DFT results

Calculations on Hf4AlSnC2 in #187 with PET-OMAD-S (machine-learned potential) (remark: without LO-TO splitting) yield a highest optical phonon frequency at Γ of 596 cm⁻¹.
Calculations on SrRu2BGe2 in #123 with LDA yield an electronic density of states near the Fermi level (within about 0.2 eV) of 0.367 states/eV per atom.